WC run on ruthenium monoboride [I4₁md, tetragonal] finished: density of electronic states g(E) within roughly 0.2 eV on either side of the Fermi level = 0.656 states/eV per atom, average electron speed at the Fermi level = 3.078 10⁵ m/s
DFT (LDA) run on Ru₄RhPt₃ [P4mm, tetragonal] finished: density of electronic states g(E) within roughly 0.2 eV on either side of the Fermi level = 1.136 states/eV per atom
r²SCAN+SOC run on PtIn₂ [I4/mcm, tetragonal] finished: density of electronic states g(E) within roughly 0.2 eV on either side of the Fermi level = 0.377 states/eV per atom
DFT (r2SCAN) run on Y₃AuZn₂ [P4/mmm, tetragonal], (110) surface plane, 7.5 Å thick film finished: density of electronic states g(E) within roughly 0.2 eV on either side of the Fermi level = 0.877 states/eV per atom
HSE12 run on LaRhSn₂ [Cmcm, orthorhombic], (001) surface plane, 9.2 Å thick film finished: density of electronic states g(E) within roughly 0.2 eV on either side of the Fermi level = 0.432 states/eV per atom
hybrid DFT (HSE06) run on Zr₄CrZn₃ [P4/mmm, tetragonal], (110) surface plane, 11.6 Å thick film finished: density of electronic states g(E) within roughly 0.2 eV on either side of the Fermi level = 0.349 states/eV per atom, near-E_F spin polarization = -27.60 %, highest spin magnetic moment among all atomic sites = 3.544 μB
vdW-DF3-opt2 run on La2Sc2BiSb [I4mm], (100) surface, 9.0 Å film finished: density of electronic states g(E) within roughly 0.2 eV on either side of the Fermi level = 1.634 states/eV per atom
DFT (PBEsol) run on MgYPdAu [F-43m, cubic], (110) surface plane, 11.9 Å thick film finished: density of electronic states g(E) within roughly 0.2 eV on either side of the Fermi level = 0.617 states/eV per atom
AM05 run on Y₂Sc₃ [I4/mmm, tetragonal], (110) surface plane, 4.8 Å thick film finished: density of electronic states g(E) within roughly 0.2 eV on either side of the Fermi level = 2.767 states/eV per atom
DFT (r2SCAN) run on TaCo3 [I4/mmm], (100) surface, 9.0 Å film finished: density of electronic states g(E) within roughly 0.2 eV on either side of the Fermi level = 0.740 states/eV per atom, near-E_F spin polarization = -35.73 %, highest spin magnetic moment among all atomic sites = 1.877 μB
hybrid DFT (HSE06) run on V3P [I-4], (110) surface, 13.1 Å film finished: density of electronic states g(E) within roughly 0.2 eV on either side of the Fermi level = 0.465 states/eV per atom
DFT (PBEsol) run on MnFe₆Al₅, (010) surface slab, ≈12-Å-thick layer, film plane {110} in the underlying cubic frame, outermost Al exchanged for Sn finished: density of electronic states g(E) within roughly 0.2 eV on either side of the Fermi level = 0.977 states/eV per atom, near-E_F spin polarization = -21.09 %, highest spin magnetic moment among all atomic sites = 1.806 μB
WC run on BaFeN₃ [C2/m, monoclinic] finished: density of electronic states g(E) within roughly 0.2 eV on either side of the Fermi level = 0.311 states/eV per atom, near-E_F spin polarization = -51.35 %, highest spin magnetic moment among all atomic sites = 0.282 μB
hybrid DFT (HSE06) run on TiCu₂Al₄ [R3m, rhombohedral] finished: density of electronic states g(E) within roughly 0.2 eV on either side of the Fermi level = 0.378 states/eV per atom
DFT (LDA) run on Pt₃Te₂ [R32, rhombohedral], (10-10) surface plane, 7.8 Å thick film finished: density of electronic states g(E) within roughly 0.2 eV on either side of the Fermi level = 0.438 states/eV per atom
DFT (r2SCAN) run on CuGeAsSe [R3m, rhombohedral], (11-20) surface plane, 5.9 Å thick film (remark: doubtful) finished: density of electronic states g(E) within roughly 0.2 eV on either side of the Fermi level = 0.456 states/eV per atom